Calculated properties

We ran ωB97X-D3(BJ) on gaseous PdO2⁺ (doublet, cation of: palladium dioxide) and found that its shortest Pd-O distance (center to ligand) is 1.788 Å, its longest Pd-O distance (center to ligand) is 1.922 Å and its O-Pd-O angle is 180 degrees.
We ran PBE0-D3(BJ)//ωB97X-D3(BJ) on ion-pair production in the gas phase (e + SiCl3(O2CH) → SiCl3⁺ + O2CH⁻ + e) (remark: not checked against measurements) and found that its thermochemical threshold energy at 0 K is 9.34 eV.
We ran LDA on anatase-phase TiO2 with 2 Zn substituted for Ti and 2 O atoms removed in a cell of 8 formula units (lowest-energy configuration found, relaxed to zero stress, space group P21, parent anatase axes with a ≤ b, single domain at 0 K and constant strain) (remark: the same calculation in r2SCAN+rVV10 missed its lab check; the anatase cell is probably only metastable; the anatase cell is partly reconstructed) and found that its lowest principal static permittivity is 15.8, its middle principal static permittivity is 25.3 and its highest principal static permittivity is 33.4.
We ran LAK on r2SCAN geometries on an O atom (bonded to 1 In, 2 Ga and 1 Zn; 3.50 Å from the defect) at an O vacancy holding one H (charge +1; as H on metal; the missing O was bonded to 2 In and 1 Zn; nearest metals In at 2.0 Å, In at 2.1 Å, Zn at 2.2 Å, Zn at 3.1 Å and Ga at 3.2 Å) in a-InGaZnO4 at a low density of 5.24 g/cm³ (remark: such values missed their lab check; a learned potential made the glass) and found that its quadrupole coupling C_Q of ¹⁷O is 4.23 MHz.
We ran r2SCAN+rVV10 on wurtzite GaN containing 4.17 at.% lanthanum relative to total cations (0 GPa, Ga46La2N48 quasirandom supercell, single configuration, one polar domain) (remark: this method missed its lab check) and found that its piezoelectric constant d33 is 3.2 pm/V, its piezoelectric constant d31 is -1.7 pm/V, its piezoelectric constant d15 is -4.3 pm/V and its piezoelectric constant d33,f of a clamped film (along c) is 2.30 pm/V.
We ran PBEsol (partly with r2SCAN force constants) + T-matrix and Boltzmann transport on La_Al in zinc-blende aluminium arsenide (zero net charge) (remark: the same calculation in r2SCAN missed its lab check; from a small supercell, whose images affect the defect strongly) and found that its lattice thermal conductivity at 300 K (1e17 defects/cm³) is 69.8 W/(m K), its lattice thermal conductivity at 300 K (1e18 defects/cm³) is 66.2 W/(m K), its lattice thermal conductivity at 300 K (1e19 defects/cm³) is 50.5 W/(m K), its lattice thermal conductivity at 300 K (1e20 defects/cm³) is 21.0 W/(m K) and its lattice thermal conductivity at 300 K (1e21 defects/cm³) is 5.73 W/(m K).
We ran HISS on V_Ga in β-gallium sesquioxide (Ga site, CN = 4 (O), d_avg = 1.84 Å, M = 1 μB (q = -2), 0 μB (q = -3), metastable at q = -3) (remark: one charge is never the lowest (negative U); an unsure charge correction; such values missed their lab check) and found that its relaxation energy (charge -2, from the geometry of charge -3) is 1.40 eV, its Huang Rhys factor (charge -2, from the geometry of charge -3) is 33, its effective phonon energy (charge -2, along the -2/-3 configuration coordinate) is 37 meV, its relaxation energy (charge -3, from the geometry of charge -2) is 1.43 eV, its Huang Rhys factor (charge -3, from the geometry of charge -2) is 32 and its effective phonon energy (charge -3, along the -2/-3 configuration coordinate) is 41 meV.
We ran r2SCAN ΔSCF on r2SCAN+rVV10 geometries on a surface Zn atom (bonded to 4 S; 3.9 Å below the surface's top heavy atom; one of 3 alike) of zinc-blende ZnS(110), with one H2S for each top Zn, a third of them split into SH and H (remark: its lab check passed, but had no case like this; the surface is metastable, as it has a lower form) and found that its core-level Zn 2p3/2 binding-energy shift (relative to the substrate's own line) is -0.08 eV, its initial-state part of the Zn 2p3/2 shift (relative to the substrate's own line) is -0.14 eV and its final-state (screening) part of the Zn 2p3/2 shift (relative to the substrate's own line) is 0.06 eV.
We ran PBEsol on the band of the rock of NH2 bonded to Si (2 modes per cell) at the reacting site before the step N-H* + SiMe3Cl → N-SiMe2Cl* + CH4 on β-Si3N4(0001) with surface densities of 6.0 nm⁻² for NH2 and 6.0 nm⁻² for NH (simulation cell of 1.5 nm²) (remark: not checked against measurements; less sure, as it couples to atoms that were held) and found that its infrared intensity (per cell, field normal to the surface) is 3.0 km/mol.
When the gas-phase reaction BCl2(NMe2) → BCl(NMe2) + Cl is calculated with PBE0-D3(BJ) (remark: not checked against measurements), the bond dissociation enthalpy at 298 K is 493.4 kJ/mol and the reaction entropy at 298 K and 1 bar is 145 J/(mol K).
We ran scalar-relativistic MP2 on an isolated neutral N–Ir atom pair (head-on approach along the lowest potential curve found, at the stated c.m. energy) (remark: not checked against measurements; lacks spin-orbit coupling, which matters here) and found that its distance of closest approach (at 10 eV) is 1.154 Å, its distance of closest approach (at 30 eV) is 1.031 Å and its distance of closest approach (at 100 eV) is 0.847 Å.
When oxygen vacancy with incorporated fluorine near the interface between amorphous Al2O3 and the amorphous InGaZn4O7 beneath it (1.9 Å into the a-Al2O3 from interface 1) is calculated with HISS (remark: one site in one model; shallow levels aren't counted), the stable charge across the gap of amorphous InGaZn4O7 is 1 e.
We ran r2SCAN on the twin lamella three spacings thick on (111) in GaP (F-43m) (both faces together) (remark: not checked against measurements) and found that its fault energy is 42.4 mJ/m² and its fault energy before relaxation is 44.4 mJ/m².
We ran transition-state theory on HSE06-D3(BJ)//r2SCAN+rVV10 on the reaction Cl* + H* → HCl(g) (recombinative desorption) at the two atoms of one dimer (Si-Cl and Si-H) on H-terminated Si(001)-(2×1) apart from the reaction site, with one subsurface Sb atom directly below the reaction site (surface supercell of 2.36 nm²) (remark: r2SCAN+rVV10 missed its lab check on barriers) and found that its log10 of the rate constant of crossing the barrier in s⁻¹ (400 °C) is -0.8, its log10 of the rate constant of crossing the barrier in s⁻¹ (600 °C) is 2.5, its log10 of the rate constant of crossing the barrier in s⁻¹ (800 °C) is 4.6 and its log10 of the rate constant of crossing the barrier in s⁻¹ (1000 °C) is 6.1.
When the gas-phase dissociative electron attachment e⁻ + RuCpEt(CO)2 → RuEt(CO)2⁻ + Cp is calculated with r2SCAN-D4//ωB97X-D3(BJ) (remark: not checked against measurements), the thermochemical threshold energy at 0 K is 1.87 eV.
When the gas-phase reaction SiF3(SH) → SiF3 + SH is calculated with PBE0-D3(BJ) (remark: not checked against measurements), the bond dissociation enthalpy at 298 K is 394.6 kJ/mol and the reaction entropy at 298 K and 1 bar is 147 J/(mol K).
We ran r2SCAN+rVV10 on isolated Ta atom on defective free-standing ML 1T-HfSe2 (one V_Se, upper Se sublayer) (adatom binding site reached from the lower side) (remark: the spin state depends on the k-mesh) and found that its Hirshfeld moment of Ta is 0.07 μB and its net spin moment is 1 μB.
We ran HSE06 on r2SCAN geometries on a Ga atom (bonded to 4 O and 1 H; to 5 O without the defect; 1.82 Å from the defect) at an O vacancy holding two H (charge 0; as two H on metals; the missing O was bonded to 1 Ga and 3 Zn; nearest metals Ga at 1.8 Å, Zn at 2.0 Å, Zn at 2.2 Å, Zn at 2.2 Å and Ga at 3.0 Å) in amorphous phase of In-Ga-Zn-O with 1:3:2 cation stoichiometry (remark: such values missed their lab check; a learned potential made the glass) and found that its quadrupole coupling C_Q of ⁷¹Ga is 21.0 MHz.
When gas-phase SiCl3(OAc) fragmentation yielding SiCl3 and OAc is calculated with PBE0-D3(BJ)//ωB97X-D3(BJ) (remark: not checked against measurements), the bond dissociation energy at 0 K is 4.65 eV.
We ran ωB97M-V//PBE0-D3(BJ) on the gas-phase reaction ZnMe(NHEt) → ZnHMe + HN=CHMe (remark: not checked against measurements) and found that its activation enthalpy at 298 K (one step) is 167.8 kJ/mol, its Gibbs energy of activation at 298 K and 1 bar (one step) is 170 kJ/mol, its Gibbs energy of activation at 500 K and 1 bar (one step) is 171 kJ/mol and its Gibbs energy of activation at 700 K and 1 bar (one step) is 171 kJ/mol.
When chlorotrimethylsilane on the bare RuAl(110) surface (molecular adsorption, coverage 1.00 nm⁻²) is calculated with rev-vdW-DF2 (remark: at best metastable, as a reacted form is lower in r2SCAN+rVV10), the shortest bond from adsorbate Cl to surface Ru is 2.58 Å.
When the gas-phase reaction BHI2 → BHI + I is calculated with CCSD(T)//PBE0-D3(BJ) (remark: not checked against measurements), the bond dissociation enthalpy at 298 K is 341.7 kJ/mol.
When thermal ALD of IrAl on Al/Ir-terminated IrAl(110) from Ir(Me-amd)(CO)2, then AlCl3, then H2 (doses: 10 Pa for 2 s then 100 Pa for 10 s then 100 Pa for 10 s, with 5 s purges, Me-amd: N,N'-dimethylacetamidinate) is calculated with a mean-field microkinetic model on r2SCAN+rVV10//rev-vdW-DF2 (worse than guessing on published processes) (remark: this model missed its lab check; growth from the precursor alone may be false; the precursor already loosens a ligand as it lands; the model has no sink for the precursor's carbon, so any that stays limits growth; unlimited, CVD-like growth from an endless supply of gas, off the film's composition, with solid C favoured), the net Al growth per cycle (200 °C) is 0.00 atoms/nm², the net Ir growth per cycle (200 °C) is 6.4 atoms/nm², the net Al growth per cycle (300 °C) is 0.78 atoms/nm², the net Ir growth per cycle (300 °C) is 300 atoms/nm², the net Al growth per cycle (400 °C) is 1.4 atoms/nm² and the net Ir growth per cycle (400 °C) is 3400 atoms/nm².
When the reaction Ru(EtCp)2 → C14H17Ru* + H* (by C-H scission; Ru(EtCp)2 = bis(ethylcyclopentadienyl)ruthenium) at a full inhibitor layer of aniline (bound by aniline → C6H6N* + ½ H2; 2.0 per nm²), less one molecule per cell, on bare (110) face of tungsten (lateral cell area 1.48 nm², under 10 Pa of gas) is calculated with transition-state theory on optB88-vdW//r2SCAN+rVV10 (remark: not checked against measurements; with estimated vibrations), the Arrhenius activation energy of the reaction from the adsorbed state (250 °C) is 0.39 eV, the log10 of the rate constant of the reaction from the adsorbed state in s⁻¹ (250 °C) is 9.3, the log10 of the reverse rate constant in s⁻¹ (250 °C) is 4.4 and the log10 of the reaction probability per collision (250 °C) is 0.0.